DFT results

According to PBEsol+DMFT, NiGaSi2O6 in R3 (R3 order with 100% unlike pairs) has a calculated band gap of 2.18 eV.
At the r2SCAN+rVV10 level, IrS2 in R-3m shows a calculated band gap of 0.00 eV. In experiments on IrS2 (Pnma), the optical gap is 0.9 eV (300 K, direct).
According to PBEsol, KLiCd3O4 in Cm (using the KLiZn3O4 cell parameters) has a calculated band gap of 0.71 eV.
According to LDA (VWN), YTiPt2 in P4/mmm has a calculated band gap of 0.00 eV.
According to SCAN+rVV10, Hg2Be3Se5 in R3m (remark: doubtful: the gap is so narrow that the bands may be crossed or inverted) has a calculated band gap of 0.14 eV.
At the HSE06 level, BaRuN3 in Pmc21 shows a calculated band gap of 0.00 eV.
At the PBEsol level, InFeIr2 in Fm-3m shows a calculated band gap of 0.00 eV.
At the HSE06 level, HgInGa4Se8 in P-42m (-1% biaxial strain in the (001) plane) shows a calculated band gap of 0.00 eV.